Calculated properties

- Mg₂AgInTe₄ (space group I4̄2m): DD-PBE0 theoretical largest E_g near the Fermi energy 2.073 eV, theoretical electronic gap between occupied and empty levels 2.073 eV
- CdAl4SbAs2PSe (space group Pm): DFT-PBEsol E_form -0.4 eV/atom
- CeAgAs₂ (space group P4/nmm), neutral Ag-on-As antisite defect (Ag_As) (next to 4 Ag and 4 Ce), 32 atoms/cell: DFT-PBEsol (remark: doubtful) net spin magnetisation per cell 4.238 Bohr magnetons
- CoPt₃Se₈ (space group R3̄m), nanosheet, 2-layer-thick film: r²SCAN+rVV10 N(E) within ~0.2 eV of E_F 0.410 states/eV per atom
- Ba₂MgB₂S₆ (space group C2/m), neutral interstitial Ba (Baᵢ), 33 atoms per supercell, pure elements as reference: r²SCAN+D4 E_form -0.6 eV
- half-Heusler TiPtGe, Mo substituting for Pt (Mo_Pt), 1 out of 8: DD-r²SCANH (remark: doubtful: the moment doesn't fit the electron count, so bands are partly filled on this k-mesh) theoretical largest E_g near the Fermi energy 0.518 eV, theoretical electronic gap between occupied and empty levels 0.000 eV, net spin magnetisation per cell 3.5 Bohr magnetons, largest on-site spin moment 0.598 Bohr magnetons
- MgHgZn2Te4 (space group P3m1): DFT-HSE06 E_form -0.6 eV/atom
- Co₂PtPd (space group P4/mmm), Li substituting for Pd (Li_Pd), 12.5% Li-doped: DFT-PBEsol length of lattice vector a 2.641 Å, unit-cell parameter c 14.66 Å, avg. dopant–NN distance (12 neighbors) 2.617 Å, ΔV_atom/V_atom -0.450 %